Simulation summary

- WN (Pm-3m), F migration by the interstitial mechanism, at rest F takes a site of N and pushes that atom out: RPBE + harmonic transition-state theory on rescaled r2SCAN geometries and vibrations (remark: not checked against measurements; the lowest interstitial has a host atom off its site, which may take a high barrier to reach; in the undisturbed crystal it would dissolve less, bind to vacancies much more strongly and perhaps move faster; a lower path may have been missed; most of the impurity would be trapped at vacancies, so a measured diffusivity would be lower; reaching this path from the most stable site may cost more) log10 of the diffusivity in m²/s (100 °C) -64.1, log10 of the diffusivity in m²/s (400 °C) -38.5, log10 of the diffusivity in m²/s (800 °C) -26.6, log10 of the diffusion prefactor D0 in m²/s (400 °C) -6.6
- molybdenum phosphide (#187), C diffusing interstitially, fast-diffusion direction, parallel to the (001) plane: RPBE + harmonic transition-state theory on rescaled r2SCAN geometries and vibrations (remark: not checked against measurements; most of the impurity would be trapped at vacancies, so a measured diffusivity would be lower) log10 of the diffusivity in m²/s (100 °C) -21.1, log10 of the diffusivity in m²/s (400 °C) -14.6, log10 of the diffusivity in m²/s (800 °C) -11.6, activation energy of diffusion (Arrhenius slope at 400 °C) 1.07 eV, log10 of the diffusion prefactor D0 in m²/s (400 °C) -6.5
- ruthenium oxide (#136), S diffusing interstitially, direction of maximum diffusivity, only weakly anisotropic: RPBE + harmonic transition-state theory on rescaled r2SCAN geometries and vibrations (remark: not checked against measurements; run without spin, though r2SCAN would give the crystal moments; a lower path may have been missed; most of the impurity would be trapped at vacancies, so a measured diffusivity would be lower) log10 of the diffusivity in m²/s (100 °C) -23.5, log10 of the diffusivity in m²/s (400 °C) -15.9, log10 of the diffusivity in m²/s (800 °C) -12.3, activation energy of diffusion (Arrhenius slope at 400 °C) 1.28 eV, log10 of the diffusion prefactor D0 in m²/s (400 °C) -6.3
- cobalt (#194), S diffusing interstitially, spin-polarized (FM), slow axis, [001]: RPBE + harmonic transition-state theory (remark: not checked against measurements; most of the impurity would be trapped at vacancies, so a measured diffusivity would be lower) log10 of the diffusivity in m²/s (100 °C) -18.1, log10 of the diffusivity in m²/s (400 °C) -13.3, log10 of the diffusivity in m²/s (800 °C) -11.1, activation energy of diffusion (Arrhenius slope at 400 °C) 0.80 eV, log10 of the diffusion prefactor D0 in m²/s (400 °C) -7.3
- cobalt monosilicide (#198), He diffusing interstitially: PBEsol + harmonic transition-state theory on rescaled r2SCAN geometries and vibrations (remark: not checked against measurements; most of the impurity would be trapped at vacancies, so a measured diffusivity would be lower) log10 of the diffusivity in m²/s (100 °C) -10.7, log10 of the diffusivity in m²/s (400 °C) -9.2, log10 of the diffusivity in m²/s (800 °C) -8.5, activation energy of diffusion (Arrhenius slope at 400 °C) 0.26 eV, log10 of the diffusion prefactor D0 in m²/s (400 °C) -7.2
- Ru2Al3 (#139), P diffusing interstitially, fast-diffusion direction, parallel to the (001) plane: r2SCAN + harmonic transition-state theory (remark: not checked against measurements; most of the impurity would be trapped at vacancies, so a measured diffusivity would be lower) log10 of the diffusivity in m²/s (100 °C) -23.1, log10 of the diffusivity in m²/s (400 °C) -15.6, log10 of the diffusivity in m²/s (800 °C) -12.1, activation energy of diffusion (Arrhenius slope at 400 °C) 1.24 eV, log10 of the diffusion prefactor D0 in m²/s (400 °C) -6.3
- nickel disilicide (#225), He diffusing interstitially, He kicks out Si and takes its lattice site en route: r2SCAN + harmonic transition-state theory (remark: not checked against measurements; a lower path may have been missed) log10 of the diffusivity in m²/s (100 °C) -51.0, log10 of the diffusivity in m²/s (400 °C) -30.6, log10 of the diffusivity in m²/s (800 °C) -21.1, activation energy of diffusion (Arrhenius slope at 400 °C) 3.39 eV, log10 of the diffusion prefactor D0 in m²/s (400 °C) -5.2
- one oxygen atom introduced into the amorphous MoN structure, average over simulation cells, without tunneling correction: RPBE + harmonic transition-state theory on rescaled r2SCAN geometries and vibrations (remark: not checked against measurements; a most stable site has a host atom moved to another place, and a lower one may have been missed; an unconverged hop may be higher; mostly host atoms move at a saddle, so the prefactor is poor; leaves out a cell with no converged saddle; for H in metallic glasses such barriers are mostly above the measured ones; a learned potential made the glass; may be off by several orders of magnitude) log10 of the diffusivity in m²/s (25 °C) -44.2, log10 of the diffusivity in m²/s (100 °C) -36.7, log10 of the diffusivity in m²/s (400 °C) -23.2